Computed values

Compound, Symmetry, Functional, Density of states N(E) averaged over approximately E_F ± 0.2 eV [states/eV per atom]
trigonal In₂SiSTe₂, "P3m1, #156", AM05, 0.323